At the hybrid DFT (HSE06) level, a sheet of SnPtS4 shows an electron affinity of 4.6 eV.

At the GW (G0W0 from PBEsol) level, ordered Al₀.₇₅Ga₀.₂₅P (P4̄3m) shows a calculated band gap of 2.2 eV.